According to r²SCAN+rVV10, CHF3/hydroxylated bixbyite Y2O3(111), bridging OH density 3.1 nm⁻² (molecular adsorbate, areal density 0.52 nm⁻²) has a shortest F_ads–Y_surf bond distance of 2.73 Å, a largest C-F bond length change upon adsorption of 0.028 Å and a largest C-H bond length change upon adsorption of -0.001 Å.